Within DFT-LDA, Mg-doped wurtzite BeO with Mg on 4.17% of cation sites (zero stress, one Be46Mg2O48 special quasirandom structure (SQS), single-domain) (remark: not checked against measurements) is found to have an elastic stiffness constant C11 of 436 GPa, an elastic stiffness constant C12 of 135 GPa, an elastic stiffness constant C13 of 105 GPa, an elastic stiffness constant C33 of 464 GPa and an elastic stiffness constant C44 of 135 GPa. Within GGA-PBEsol, wurtzite AlN alloyed with Be at 2.08% of the metal sites and O at 2.08% of the non-metal sites (zero stress, one Al47BeN47O special quasirandom structure (SQS), single-domain) (remark: not checked against measurements) is found to have an elastic stiffness constant C11 of 371 GPa, an elastic stiffness constant C12 of 133 GPa, an elastic stiffness constant C13 of 105 GPa, an elastic stiffness constant C33 of 351 GPa and an elastic stiffness constant C44 of 110 GPa. Within GGA-PBEsol, Y-doped wurtzite Al0.67Sc0.33N with Y on 16.7% of cation sites (zero stress, one Al24Sc16Y8N48 special quasirandom structure (SQS), single-domain) (remark: not checked against measurements) is found to have an elastic stiffness constant C11 of 246 GPa, an elastic stiffness constant C12 of 149 GPa, an elastic stiffness constant C13 of 128 GPa, an elastic stiffness constant C33 of 147 GPa and an elastic stiffness constant C44 of 93 GPa. the polar Pca2₁ phase of Hf0.5Zr0.5O2 with 6.25 cat.% Sn (single-domain (001) epitaxial film at +2% in-plane biaxial strain, single Hf15Zr15Sn2O64 SQS, 1 ∥ long axis, 3 ∥ polarization defined relative to the fluorite phase) was studied in GGA-PBEsol (remark: not checked against measurements), where its elastic stiffness constant C11 equals 208 GPa, its elastic stiffness constant C22 equals 348 GPa, its elastic stiffness constant C33 equals 334 GPa, its elastic stiffness constant C23 equals 102 GPa, its elastic stiffness constant C13 equals 53 GPa and its elastic stiffness constant C12 equals 61 GPa. Within DFT-LDA, polar orthorhombic Hf0.5Zr0.5O2 (space group Pca2_1) with 6.25% of the cations replaced by Al and 3.12% by W (zero stress, single Zr15Hf14Al2WO64 SQS, single domain, axis 1 ∥ long axis, axis 3 ∥ P (fluorite reference)) (remark: not checked against measurements) is found to have an elastic stiffness constant C11 of 370 GPa, an elastic stiffness constant C22 of 392 GPa, an elastic stiffness constant C33 of 383 GPa, an elastic stiffness constant C23 of 133 GPa, an elastic stiffness constant C13 of 115 GPa and an elastic stiffness constant C12 of 145 GPa. wurtzite Al0.75Sc0.25N with Mg on 2.08% of the cation sites and Zr on 2.08% of the cation sites (stress-free, one quasi-random Al34Sc12ZrMgN48 cell, single domain) was studied in HSE (remark: not checked against measurements), where its elastic stiffness constant C11 equals 324 GPa, its elastic stiffness constant C12 equals 146 GPa, its elastic stiffness constant C13 equals 129 GPa, its elastic stiffness constant C33 equals 239 GPa and its elastic stiffness constant C44 equals 105 GPa. Within r2SCAN+rVV10, polar orthorhombic ZrO2 (space group Pca2_1) with 6.25% of the cations replaced by Lu and 6.25% by Nb (zero stress, single Zr28Lu2Nb2O64 SQS, single domain, axis 1 ∥ long axis, axis 3 ∥ P (fluorite reference)) (remark: not checked against measurements) is found to have an elastic stiffness constant C11 of 364 GPa, an elastic stiffness constant C22 of 380 GPa, an elastic stiffness constant C33 of 368 GPa, an elastic stiffness constant C23 of 123 GPa, an elastic stiffness constant C13 of 106 GPa and an elastic stiffness constant C12 of 140 GPa. Within HSE, the polar Pca2₁ phase of ZrO2 with 25 cat.% Ce (zero stress, single Zr24Ce8O64 SQS, single domain, axis 1 ∥ long axis, axis 3 ∥ P (fluorite reference)) (remark: not checked against measurements; the polar phase is strongly distorted) is found to have an elastic stiffness constant C11 of 290 GPa, an elastic stiffness constant C22 of 399 GPa, an elastic stiffness constant C33 of 401 GPa, an elastic stiffness constant C23 of 146 GPa, an elastic stiffness constant C13 of 104 GPa and an elastic stiffness constant C12 of 123 GPa.